{"compound": "CaGeLi2", "space_group": "Pnma, no. 62", "method": "HSE06", "density [g/cm³]": 2.48}